First-principles data

## VCoP2 (vanadium cobalt phosphide) (No. 164)
r²SCAN results
largest atomic magnetic moment: 1.20 Bohr magnetons
magnetic polarization J: 0.00 T
absolute DOS spin polarization at EF: 0.0 %
energy by which FM order is favored over the best competing order: -41 meV per magnetic atom

## Eu2MgF6 (europium magnesium fluoride) (No. 147)
r²SCAN results
remark: the magnetic order is undecided
largest atomic magnetic moment: 6.78 Bohr magnetons
magnetic polarization J: 1.41 T
energy by which FM order is favored over the best competing order: 0.0 meV per magnetic atom

## KV3O5 (potassium vanadium oxide) (No. 1)
r²SCAN+U results
largest atomic magnetic moment: 1.46 Bohr magnetons
magnetic polarization J: 0.00 T
energy by which FM order is favored over the best competing order: -44.9 meV per magnetic atom

## MnSnO4 (manganese tin oxide) (No. 13)
r²SCAN+U results
largest atomic magnetic moment: 2.60 Bohr magnetons
magnetic polarization J: 0.00 T
energy by which FM order is favored over the best competing order: -1.9 meV per magnetic atom

## LiV2Br6 (Fdd2)
r²SCAN+U results
largest atomic magnetic moment: 2.52 Bohr magnetons
magnetic polarization J: 0.24 T
energy by which FM order is favored over the best competing order: 7.9 meV per magnetic atom

## CoUTiO6 (cobalt uranium titanium oxide) (No. 149)
r²SCAN+U results
largest atomic magnetic moment: 2.58 Bohr magnetons
magnetic polarization J: 0.00 T
energy by which FM order is favored over the best competing order: -1 meV per magnetic atom

## NaMn23O48 (Cmmm)
r²SCAN+U results
remark: the magnetic order is undecided
largest atomic magnetic moment: 2.54 Bohr magnetons
magnetic polarization J: 0.01 T
absolute DOS spin polarization at EF: 48 %
energy by which FM order is favored over the best competing order: -25 meV per magnetic atom

## intermetallic Eu2Pt2Cd (No. 71)
r²SCAN results
largest atomic magnetic moment: 6.80 Bohr magnetons
magnetic polarization J: 1.41 T
absolute DOS spin polarization at EF: 47 %
energy by which FM order is favored over the best competing order: 19 meV per magnetic atom